Simulation summary

Q: What does r2SCAN give for AlN (wurtzite), Y content 16.7% of cation sites (0 GPa, Al40Y8N48 quasirandom supercell, single configuration) (remark: the same calculation in r2SCAN+rVV10 missed its lab check)?
A: The electromechanical coupling kt² is 9.3 %.

Task: estimate the ωB97M-V without VV10//ωB97X-D3(BJ) result for gaseous CoF2 (name: cobalt difluoride) (remark: not checked against measurements).
Answer: mean static electronic polarizability 3.31 Å³

Task: estimate the ωB97M-V//ωB97X-D3(BJ) result for cleavage of free TaCl4(OH)⁺ into TaCl3(OH) and Cl with the charge retained on the Cl fragment (remark: not checked against measurements).
Answer: dissociation energy at 0 K 6.70 eV

Task: estimate the r²SCAN+rVV10 result for a Mo vacancy near the interface of h-BN on monolayer MoS2 (3.1 Å into the 2D MoS2 monolayer from interface 2, 6 S nearest neighbours) (remark: one site in one model; the carrier is trapped on other atoms nearby; not converged with the cell's size; a broken-symmetry spin state; the same calculation in HSE06 missed its lab check).
Answer: transition level above valence band of monolayer MoS2 (+1/0) 0.05 eV, transition level above valence band of monolayer MoS2 (0/-1) 0.79 eV and transition level above valence band of monolayer MoS2 (-1/-2) 1.41 eV

Q: What does ωB97M-V//ωB97X-D3(BJ) give for the gas-phase dissociative electron attachment e⁻ + SiCpMe2 → SiMe2 + Cp⁻ (remark: not checked against measurements)?
A: The thermochemical threshold energy at 0 K is 0.07 eV.

Q: What does LAK on r²SCAN geometries give for an In atom (with a share of the trapped electrons; neighbours O at 2.16, 2.19, 2.29 and 2.33 Å; nearest metal Ga at 2.70 Å; 4.15 Å from the defect) at interstitial H (charge -1; as a hydroxyl; nearest metals In at 2.4 Å, In at 2.5 Å, Zn at 2.6 Å, Zn at 2.8 Å and Ga at 3.1 Å) in low-density amorphous InGaZnO4 (5.24 g/cm³) (remark: such values missed their lab check, which had only other elements; a learned potential made the glass; metals trap two of the electrons, and in HSE06 such forms are almost never as stable as charge +1; includes a lasting rearrangement of the glass)?
A: The quadrupole coupling C_Q of ¹¹⁵In is -300 MHz and the field-gradient asymmetry η is 0.36.

Q: What does DD-PBE0 give for interstitial O in amorphous In-Ga-Zn-O with an In:Ga:Zn atomic ratio of 1:4:1 (site relaxing to a peroxide at q = 0, d(O–Ga) = 1.96 Å and d(O–In) = 2.28 Å on the first O, d(O–Ga) = 1.97, 2.11 Å on the second) (remark: a learned potential made the glass; not checked against measurements, and a related check on crystals missed; a single hole may be bound too weakly; one site in one model)?
A: The transition level below conduction band (0/-1) is 0.82 eV, the transition level below conduction band (-1/-2) is 2.19 eV, the transition level above valence band (0/-1) is 3.19 eV and the transition level above valence band (-1/-2) is 1.83 eV.

Q: What does r²SCAN+rVV10 give for the reaction C3H9OSi* + H2 → C3H10OSi + H* at a full inhibitor layer of hexamethyldisilazane (bound by SiMe3(NHSiMe3) + H* → SiC3H9* + SiC3H11N; 2.7 per nm²) on amorphous Al2O3 with 7.2×10¹⁴ OH/cm² (1.11 nm² of surface per supercell) (remark: this method missed its lab check on layers' densities and losses; one patch of a glass that a learned potential made; the slab has a lower form)?
A: The activation barrier (from the adsorbed state) is 1.63 eV, the transition-state energy (relative to the separated reactants) is 1.57 eV, the reaction energy (from the separated reactants to the adsorbed products) is 0.97 eV, the reaction energy (from the separated reactants to the separated products) is 2.24 eV and the desorption energy of the gaseous product is 1.27 eV.